Computed values

Crystal  Symmetry  Method  Incompressibility [GPa]
ScSb2Se4Br  C2/m  DFT-PBEsol  25